Simulation summary

* ZnIn2SiO6 (R-3): PET-OMat-S+D3(BJ) (machine-learned potential) lowest Γ-point phonon frequency excluding acoustic modes (imaginary reported as negative) 115.8 1/cm, mean κ_lat (T = 300 K) 3.350 W/m·K, lattice thermal conductivity perpendicular to the c axis at 300 K 3.141 W/m·K, lattice thermal conductivity κ_L along c at 300 K 3.770 W/m·K, isotropic average of the lattice thermal conductivity tensor at 300 K in the absence of isotopic disorder 3.358 W/m·K
* KSePTe (Cc): GGA-PBEsol (remark: doubtful) ε_∞ (isotropic average) 6.126, n_avg (long-wavelength limit, mean over directions) 2.475
* Mg3Zn3GeO8 (C2/m): r²SCAN+D3(BJ)-ATM ε_∞ (isotropic average) 3.566, n_avg (long-wavelength limit, mean over directions) 1.888
* KGeO3 (P4mm): HSE06 hybrid DFT V/N 14 Å3/atom
* Fe9Zn2Cd (Cmmm): HSE06 hybrid DFT (remark: doubtful: it includes the strain energy of another functional's geometry) alloy formation enthalpy from the P4/mmm parent compounds Fe3Zn and Fe3Cd 90.32 meV atom⁻¹
* Sr4SbBiO (I4mm): GGA-PBEsol lowest Γ-point phonon frequency excluding acoustic modes (imaginary reported as negative) 57.48 1/cm
* PtPbSeTe (Pmn2_1): DFT-LDA V/N 24 Å3/atom
* rock salt gallium nitride (Fm-3m): TM theoretical direct band gap 2.645 eV; vs experiment: GaN (P63mc): band gap 3.5 eV (bulk)
* Sc3AlN4 (C2/m), +1.5% biaxial strain in the (001) plane: HSE06 hybrid DFT theoretical direct band gap 2.294 eV
* CrN (chromium nitride) (I4/mmm): HSE03 (remark: doubtful) theoretical electronic band gap 1.0 eV
* As3PSe6 (Pm): r²SCAN+D3(BJ) mass per unit volume 5.135 g/cm3, average nearest-neighbor distance ⟨d_NN⟩ 2.421 Å, lattice constant a 6.649 Å, lattice parameter b 3.703 Å, c lattice constant 9.789 Å, cell angle beta (conventional cell) 101.8 °
* VCuGa2 (P4/mmm): GGA-PBEsol (remark: without LO-TO splitting) highest-frequency Γ mode without LO–TO splitting 290 1/cm
* LaHfAs2 (R-3m): GGA-PBEsol (remark: without LO-TO splitting) highest-frequency Γ mode without LO–TO splitting 206 1/cm
* YInGaAlSb4 (Pm): r²SCAN+D3(BJ) hole effective mass (harmonic mean over directions) 0.719 m_e
* AgNi2VS4 (P-42m): optB86b-vdW theoretical electronic band gap 0.0 eV
* LaY2In3 (P4/mmm): vdW-DF3-opt1 bulk modulus K 61 GPa
* ScKTe2 (P-3m1): HSE06 hybrid DFT theoretical electronic band gap 1.7 eV
* YInSTe (R3m): MACE-MPA-0 (machine-learned potential) enthalpy of formation -1.2 eV/atom
* ZrSeS (P2/m): r²SCAN+D3(BJ) Zr-site bond length averaged over the 6 nearest neighbours 2.626 Å
* HfZrWC2 (R3m): HSE06 hybrid DFT V/N 14 Å3/atom
* La2RuPd (P4/mmm): GGA-PBEsol product of resistivity and electron mean free path along the c direction 26.49 10⁻¹⁶ Ω m²
* W2Mo2Ru3Pt (Cmm2): r2SCAN meta-GGA electronic density of states near the Fermi level (within about 0.2 eV) 0.890 states/eV per atom
* Pd2PtAg (P4/mmm): r2SCAN meta-GGA V/N 16 Å3/atom
* cubic cadmium selenide (F-43m), +2% uniaxial strain along [110], other dimensions held: M08-HX theoretical direct band gap 3.658 eV; vs experiment: unstrained CdSe (zincblende, F-43m): band gap 1.7 eV (300 K)